r2SCAN+rVV10 run on a free-standing (100) film of 6 cation layers cut from cubic (fluorite, Fm-3m) CeO2, at -2% biaxial strain, bare (remark: not checked against measurements; the k-mesh can miss a band edge) finished: ionisation energy I (mean of top and bottom faces) = 7.37 eV, electron affinity referenced to the mean vacuum level of the two surfaces = 5.37 eV, computed energy band gap (counting any surface states) = 2.00 eV
one-shot HSE06 on r2SCAN+rVV10 orbitals and geometries run on free-standing Hf0.5Zr0.5O2 slab (parent phase: monoclinic P21/c, orientation: (-111), cation layers: 6), Hf and Zr in alternate planes, 2×1 cell, bare, doped with 2 Y for Hf and 1 O vacancy per 88 Å² cell, dopants in the middle layers (remark: not checked against measurements; the k-mesh can miss a band edge) finished: ionization energy (IE) on the side with the higher vacuum energy = 7.63 eV, lower of the two faces' vacuum levels minus the valence band edge energy = 7.47 eV, E_vac − E_CBM at the surface with the higher vacuum level = 2.70 eV, χ (surface with lower E_vac) = 2.53 eV, computed energy band gap (counting any surface states) = 4.93 eV
r2SCAN+rVV10 run on a free-standing (-111) film of 6 cation layers cut from monoclinic (P21/c) ZrO2, 2×1 cell, bare, doped with 1 Si for Zr per 89 Å² cell, dopants in the second cation layer (remark: not checked against measurements; the k-mesh can miss a band edge) finished: ionization energy of the surface near the dopants = 6.79 eV, ionisation potential of the surface furthest from the dopants = 6.85 eV, E_EA at the dopant-side face = 2.89 eV, electron affinity χ on the far side of the film = 2.95 eV, computed energy band gap (counting any surface states) = 3.90 eV
one-shot HSE06 on r2SCAN+rVV10 orbitals and geometries run on isolated slab of 6 cation layers cleaved from bulk rutile TiO2 (P42/mnm) along the (110) plane, 2×1 cell, bare, doped with 1 Y for Ti and 1 interstitial H per 38 Å² cell, dopants in the second cation layer (remark: not checked against measurements; the k-mesh can miss a band edge) finished: ionization energy of the surface near the dopants = 8.46 eV, ionisation potential of the surface furthest from the dopants = 8.27 eV
one-shot HSE06 on r2SCAN+rVV10 orbitals and geometries run on substrate-free film with 10 layers of cations cut parallel to (010) from a theta-phase Al2O3 crystal (C2/m), indexed on a 11.8 × 2.9 × 5.6 Å cell, with 3 HF taken up on each face per 64 Å² cell (remark: this method missed its lab check; sensitive to the arrangement of H; the k-mesh can miss a band edge) finished: ionisation potential from the bulk valence band maximum averaged over the two faces = 9.12 eV
one-shot HSE06 on r2SCAN+rVV10 orbitals and geometries run on Pca2_1 HfO2 (100) slab in vacuum (6 cation layers), polar axis c, 1×2 cell, bare, doped with 1 Ce for Hf per 51 Å² cell, dopants in the outermost cation layer (remark: not checked against measurements; includes a lasting rearrangement of the host; the k-mesh can miss a band edge) finished: ionization energy of the surface near the dopants = 8.06 eV, ionisation potential of the surface furthest from the dopants = 8.44 eV, E_EA at the dopant-side face = 3.45 eV, electron affinity χ on the far side of the film = 3.83 eV, computed energy band gap (counting any surface states) = 4.61 eV
one-shot HSE06 on r2SCAN+rVV10 orbitals and geometries run on free-standing ZrO2 slab (parent phase: monoclinic P21/c, orientation: (001), cation layers: 6), 2×1 cell, bare, doped with 1 La for Zr and 1 F for O per 54 Å² cell, dopants in the middle layers (remark: not checked against measurements; the k-mesh can miss a band edge) finished: ionisation energy I (mean of top and bottom faces) = 8.87 eV, electron affinity referenced to the mean vacuum level of the two surfaces = 3.38 eV, computed energy band gap (counting any surface states) = 5.50 eV
one-shot HSE06 on r2SCAN+rVV10 orbitals and geometries run on a free-standing (100) film of 6 cation layers cut from antipolar orthorhombic (Pbca) Hf0.5Zr0.5O2, indexed on a 10.0 × 5.2 × 5.1 Å cell, Hf and Zr in alternate planes, with 2 HCl taken up on each face per 27 Å² cell (remark: not checked against measurements; sensitive to the arrangement of H; the k-mesh can miss a band edge) finished: ionisation energy I (mean of top and bottom faces) = 8.68 eV, electron affinity referenced to the mean vacuum level of the two surfaces = 3.81 eV, computed energy band gap (counting any surface states) = 4.86 eV